{"compound": "ZnNiYGe2", "space_group": "I-4m2, no. 119", "method": "r2SCAN", "occupation n_4s per Ge atom": 1.4, "mean energy of the filled germanium 4s states measured from the Fermi level [eV]": -9.64, "occupation n_4p per Ge atom": 3.3, "mean energy of the filled germanium 4p states measured from the Fermi level [eV]": -3.80}
{"compound": "In2CuSbO6", "space_group": "R3, no. 146", "method": "r2SCAN", "occupation n_5s per Sb atom": 0.8, "mean energy of the filled antimony 5s states measured from the Fermi level [eV]": -10.09, "occupation n_5p per Sb atom": 1.1, "mean energy of the filled antimony 5p states measured from the Fermi level [eV]": -6.72, "occupation n_2p per O atom": 5.0, "mean energy of the filled oxygen 2p states measured from the Fermi level [eV]": -4.82}
{"compound": "TiCrY2O6", "space_group": "P2_1/c, no. 14", "method": "r²SCAN+U", "occupation n_2p per O atom": 5.0, "band center ε_2p − E_VBM of occupied O states [eV]": -4.96}
{"compound": "GaIr2Mn2Ti2Si", "space_group": "P-4m2, no. 115", "method": "r2SCAN", "occupation n_4s per Ga atom": 1.2, "mean energy of the filled gallium 4s states measured from the Fermi level [eV]": -8.19, "occupation n_4p per Ga atom": 2.6, "mean energy of the filled gallium 4p states measured from the Fermi level [eV]": -4.19, "occupation n_3p per Si atom": 3.0, "mean energy of the filled silicon 3p states measured from the Fermi level [eV]": -5.01}
{"compound": "Pu2NCl3", "space_group": "Iba2, no. 45", "method": "r²SCAN+U", "occupation n_6d per Pu atom": 1.3, "band center ε_6d − E_VBM of occupied Pu states [eV]": -3.50, "occupation n_5f per Pu atom": 5.2, "band center ε_5f − E_VBM of occupied Pu states [eV]": -0.81, "occupation n_2p per N atom": 3.9, "band center ε_2p − E_VBM of occupied N states [eV]": -2.21}
{"compound": "GaAu2La", "space_group": "P6_3/mmc, no. 194", "method": "r2SCAN", "occupation n_4s per Ga atom": 1.4, "mean energy of the filled gallium 4s states measured from the Fermi level [eV]": -6.39, "occupation n_4p per Ga atom": 2.3, "mean energy of the filled gallium 4p states measured from the Fermi level [eV]": -2.85}
{"compound": "C4H8Cl3GaO", "space_group": "P2_1/m, no. 11", "method": "r²SCAN+rVV10", "occupation n_4s per Ga atom": 0.8, "band center ε_4s − E_VBM of occupied Ga states [eV]": -7.39, "occupation n_4p per Ga atom": 0.9, "band center ε_4p − E_VBM of occupied Ga states [eV]": -2.28, "occupation n_1s per H atom": 0.7, "band center ε_1s − E_VBM of occupied H states [eV]": -3.79}
{"compound": "C35H24Cu2N2O14", "space_group": "P-1, no. 2", "method": "r²SCAN+rVV10", "occupation n_2p per C atom": 2.6, "band center ε_2p − E_VBM of occupied C states [eV]": -5.54, "occupation n_2p per O atom": 4.6, "band center ε_2p − E_VBM of occupied O states [eV]": -5.34}
{"compound": "YCeK2Se4", "space_group": "P2/m, no. 10", "method": "r²SCAN+rVV10", "occupation n_4p per Se atom": 4.9, "band center ε_4p − E_VBM of occupied Se states [eV]": -2.83}
{"compound": "Ru2NiYC", "space_group": "P4/mmm, no. 123", "method": "r2SCAN", "occupation n_4d per Y atom": 2.1, "mean energy of the filled yttrium 4d states measured from the Fermi level [eV]": -2.71, "occupation n_3d per Ni atom": 8.7, "mean energy of the filled nickel 3d states measured from the Fermi level [eV]": -2.30, "occupation n_4d per Ru atom": 7.2, "mean energy of the filled ruthenium 4d states measured from the Fermi level [eV]": -2.43}
{"compound": "Rh2CoTe2", "space_group": "Ibam, no. 72", "method": "r2SCAN", "occupation n_5p per Te atom": 4.0, "mean energy of the filled tellurium 5p states measured from the Fermi level [eV]": -4.90}
{"compound": "C14H14AgClN4O4", "space_group": "P-1, no. 2", "method": "r²SCAN+rVV10", "occupation n_2p per N atom": 3.3, "band center ε_2p − E_VBM of occupied N states [eV]": -5.32, "occupation n_1s per H atom": 0.7, "band center ε_1s − E_VBM of occupied H states [eV]": -6.40, "occupation n_3p per Cl atom": 1.4, "band center ε_3p − E_VBM of occupied Cl states [eV]": -8.52}
{"compound": "Sn9MgY2", "space_group": "P4/mmm, no. 123", "method": "r2SCAN", "occupation n_4d per Y atom": 2.3, "mean energy of the filled yttrium 4d states measured from the Fermi level [eV]": -2.85, "occupation n_5s per Sn atom": 1.6, "mean energy of the filled tin 5s states measured from the Fermi level [eV]": -7.01, "occupation n_5p per Sn atom": 2.6, "mean energy of the filled tin 5p states measured from the Fermi level [eV]": -3.31}
{"compound": "γ-TiAl", "space_group": "P4/mmm", "method": "r2SCAN", "occupation n_3d per Ti atom": 3.0, "mean energy of the filled titanium 3d states measured from the Fermi level [eV]": -1.34, "occupation n_3p per Al atom": 2.4, "mean energy of the filled aluminum 3p states measured from the Fermi level [eV]": -2.97}
{"compound": "ZrMo2", "space_group": "P63/mmc", "method": "r2SCAN", "occupation n_4d per Zr atom": 2.9, "mean energy of the filled zirconium 4d states measured from the Fermi level [eV]": -1.69, "occupation n_4d per Mo atom": 5.2, "mean energy of the filled molybdenum 4d states measured from the Fermi level [eV]": -2.22}
{"compound": "RhCaP2O7", "space_group": "Imma, no. 74", "method": "r2SCAN", "occupation n_4d per Rh atom": 7.6, "mean energy of the filled rhodium 4d states measured from the Fermi level [eV]": -1.90, "occupation n_3p per P atom": 1.1, "mean energy of the filled phosphorus 3p states measured from the Fermi level [eV]": -7.02, "occupation n_2p per O atom": 5.0, "mean energy of the filled oxygen 2p states measured from the Fermi level [eV]": -4.69}
{"compound": "ordered Hf0.5Ti0.5CuSn2", "space_group": "P4mm, no. 99", "method": "r2SCAN", "occupation n_5d per Hf atom": 3.3, "mean energy of the filled hafnium 5d states measured from the Fermi level [eV]": -2.36, "occupation n_3d per Ti atom": 3.0, "mean energy of the filled titanium 3d states measured from the Fermi level [eV]": -1.47, "occupation n_3d per Cu atom": 9.7, "mean energy of the filled copper 3d states measured from the Fermi level [eV]": -3.38}
{"compound": "GaSiAsSe", "space_group": "P3m1, no. 156", "method": "r²SCAN+rVV10", "occupation n_4p per As atom": 3.5, "band center ε_4p − E_VBM of occupied As states [eV]": -3.43, "occupation n_4p per Se atom": 4.4, "band center ε_4p − E_VBM of occupied Se states [eV]": -3.78}
{"compound": "Fe8Si", "space_group": "I4/mmm, no. 139", "method": "r2SCAN", "occupation n_3d per Fe atom": 6.8, "mean energy of the filled iron 3d states measured from the Fermi level [eV]": -2.61, "occupation n_3p per Si atom": 3.3, "mean energy of the filled silicon 3p states measured from the Fermi level [eV]": -4.73}
{"compound": "Ti3Zn4Al2", "space_group": "C2/m", "method": "r2SCAN", "occupation n_3d per Ti atom": 3.1, "mean energy of the filled titanium 3d states measured from the Fermi level [eV]": -1.41, "occupation n_3d per Zn atom": 9.9, "mean energy of the filled zinc 3d states measured from the Fermi level [eV]": -7.51, "occupation n_3p per Al atom": 3.1, "mean energy of the filled aluminum 3p states measured from the Fermi level [eV]": -3.03}
{"compound": "Al3FeLa3Ge2", "space_group": "P-62m, no. 189", "method": "r2SCAN", "occupation n_3p per Al atom": 2.1, "mean energy of the filled aluminum 3p states measured from the Fermi level [eV]": -2.80, "occupation n_4s per Ge atom": 1.3, "mean energy of the filled germanium 4s states measured from the Fermi level [eV]": -8.33, "occupation n_4p per Ge atom": 2.9, "mean energy of the filled germanium 4p states measured from the Fermi level [eV]": -2.17}
{"compound": "InBiFr2I6", "space_group": "Fm-3m, no. 225", "method": "r²SCAN+rVV10", "occupation n_6s per Bi atom": 2.0, "band center ε_6s − E_VBM of occupied Bi states [eV]": -11.88, "occupation n_6p per Bi atom": 2.4, "occupation n_5s per In atom": 1.7, "band center ε_5s − E_VBM of occupied In states [eV]": -4.25, "occupation n_5p per In atom": 1.3}
{"compound": "ZnF2·2H2O", "space_group": "C2/m, no. 12", "method": "r²SCAN+rVV10", "occupation n_2p per F atom": 5.7, "band center ε_2p − E_VBM of occupied F states [eV]": -2.54}
{"compound": "Ni2Zr3", "space_group": "Immm, no. 71", "method": "r2SCAN", "occupation n_4d per Zr atom": 3.2, "mean energy of the filled zirconium 4d states measured from the Fermi level [eV]": -1.89, "occupation n_3d per Ni atom": 8.8, "mean energy of the filled nickel 3d states measured from the Fermi level [eV]": -2.52}